First-principles data

DD-r2SCAN run on low quartz (silicon dioxide), complex of Si-site P and an O interstitial, net spin 1 μB at charge 0 and 0 μB at charge -1, in a metastable form at charge -1 finished: transition level above valence band (0/-1) = 5.60 eV, transition level below conduction band (0/-1) = 4.98 eV
transition-state theory on RPBE//r2SCAN+rVV10 run on non-crystalline Si3N4 with areal densities of 4.3 fluorine atoms/nm² and 4.3 NH groups/nm², etch step H(g) → H (on the site's neighbour N), with the surface's Si-N parted (the first reaction of H• near the Si-N back bond of (*N)2SiF2; once the site has reacted with 1 HF), near the site: one N that starts bonded to Si at 1.72, Si at 1.74 and Si at 1.77 Å, 1.16 nm² cell (remark: r2SCAN+rVV10 missed its lab check on barriers; another bond may react more easily; its edge-sharing tetrahedra may be unusually reactive; one patch of a glass that a learned potential made; one site of one small amorphous model; semilocal DFT tends to lower or remove radicals' barriers; the surface is metastable, as it has a lower form) finished: log10 of the rate of crossing the barrier in s⁻¹ (from the gas at 1 Torr, per free site, 25 °C) = -4.8, log10 of the rate of crossing the barrier in s⁻¹ (from the gas at 1 Torr, per free site, 250 °C) = -0.7, log10 of the rate of crossing the barrier in s⁻¹ (from the gas at 1 Torr, per free site, 600 °C) = 1.5
PBEsol on r2SCAN+rVV10 geometries run on a free-standing (010) film of 6 cation layers cut from non-polar orthorhombic (Pbcn) ZrO2, indexed on a 5.0 × 5.6 × 5.2 Å cell, with 2 H2O taken up on each face per 26 Å² cell (remark: not checked against measurements; the Pbcn crystal isn't quite a minimum; it may have no barrier to the lower form; sensitive to the arrangement of H; only metastable) finished: magnitude of the difference between its faces' vacuum levels = 0.01 eV
HSE06 on r2SCAN+rVV10 geometries run on La- and H-doped o-ZrO2 (Pca2₁), La on 3.12% of cation sites and H on 1.56% of anion sites, stress-free, one quasi-random Zr31LaO63H cell, uniform polarization reversal through the tetragonal structure finished: calculated band gap (at the transition state) = 5.55 eV
rev-vdW-DF2 run on clean GaN(10-10), ordered monolayer of the carboxylic acid C8H8O2 (R-COOH → RCOO* + H*, R = benzyl, H* on a surface anion), 3.04 molecules per nm², 1 per cell (remark: this kind of calculation missed its lab check; such changes were mostly too negative) finished: change in work function on coating (the step in the vacuum level, with no band bending) = -1.18 eV
r2SCAN+rVV10 run on (Nd, Al) co-substituted perovskite CaTiO3 (3 Nd on Ca sites and 3 Al on Ti sites per 8 formula units), one quasi-random cell, stress-free, space group P1 (remark: not checked against measurements) finished: mean bond length of Ca = 2.511 Å, shortest bond of Ca = 2.345 Å, effective coordination number of Ca = 8.4, largest displacement of Ca from its ideal site = 0.28 Å, mean bond length of Nd = 2.524 Å, shortest bond of Nd = 2.370 Å
ωB97M-V/SMD//B3LYP-D4 run on third intermediate in the aqueous cleavage of the Si-O bond of Si(OSiH3)2(O⁻)-OSiH3 (a cluster model of SiO2 in an alkali) by water (helped by H3PO4), 3 further explicit waters, etchant at 1 mol/L, associative path; at this point: adduct finished: Si-O Wiberg bond order (bond to the leaving group) = 0.35, intrinsic atomic orbital charge on the central Si = 1.87 e, intrinsic atomic orbital charge on the leaving O = -0.85 e
r2SCAN ΔSCF on r2SCAN+rVV10 geometries run on hydroxyl-covered monoclinic HfO2(-111) with OH densities of 2.3 nm⁻² (terminal) and 2.3 nm⁻² (bridging), N atom (in C8H20N2OTa; bonded to C and Ta, and to Hf of the surface) of the adsorbed product of the step O-Ta(NtBu)(NEt2)2* + H2O → O-Ta(NtBu)(NEt2)(OH)* + HNEt2 (earlier: Ta(NtBu)(NEt2)3 binds at O-H and loses NEt2 as HNEt2), coverage 0.76 per nm² (remark: its lab check passed, but had no case like this; the product may have lower forms) finished: core-level N 1s binding energy (from the vacuum level of the adsorbate-free surface, calibrated to one measured line) = 401.49 eV
HSE06 (relaxed in HSE06) + transition-state theory with r2SCAN prefactors run on H interstitial in amorphous In-Ga-O (In:Ga = 2:1), 180-atom sample no. 4 (remark: a learned potential made the glass; the activation energy is too high, to judge by measurements) finished: log10 of the diffusivity's Arrhenius prefactor in cm²/s (charge +1, 100 to 400 °C) = -2.4
r2SCAN+rVV10//rev-vdW-DF2 run on reaction Cu(acac)2* + H* → Cu(acac)* + Hacac* on Al/Cu-terminated η2-CuAl(001) (axes b < c < a), Hacac: acetylacetone (enol), acac: acetylacetonate (remark: the same calculation in rev-vdW-DF2 missed its lab check; the path's real top is probably higher; only an estimate, as no saddle converged) finished: activation barrier from the separately adsorbed reactants = 1.74 eV
r2SCAN with half a core hole run on amorphous phase of In-Ga-Zn-O with 1:4:1 cation stoichiometry, O atom (neighbours Ga at 1.84 Å (which has 4 O), Ga at 1.95 Å (5 O), Ga at 2.06 Å (5 O); 3.13 Å from the defect) at an O vacancy (charge 0; the missing O was bonded to 1 In, 1 Ga and 1 Zn; nearest metals Ga at 1.5 Å, In at 1.6 Å, Zn at 2.2 Å, Ga at 3.3 Å and Ga at 3.6 Å), 1 eV broadening, energy scale calibrated to ZnO's measured peak (remark: not checked against measurements; a learned potential made the glass) finished: peak cross-section of the O K-edge absorption (1st of 3 peaks) = 1.48 Mb, peak cross-section of the O K-edge absorption (2nd of 3 peaks) = 0.78 Mb, peak cross-section of the O K-edge absorption (3rd of 3 peaks) = 0.91 Mb
r2SCAN+rVV10 run on clean Mo(110), band of the Al-C stretch of CH3 bonded to Al (mixed with the rock of CH3 bonded to Al; one mode per cell) at the reacting site after the step AlMe2(OiPr) → AlMe(OiPr)* + Me*, 1.1 nm² cell (remark: not checked against measurements; the product may have lower forms) finished: infrared intensity (per cell, field normal to the surface) = 7.7 km/mol